First-principles data

| compound | space group | system | method | surface energy γ [J m-2] |
|---|---|---|---|---|
| TiSiO4 | P-42_1m | (100) face, 10.9 Å film | SevenNet-0 (machine-learned potential) | 0.63 |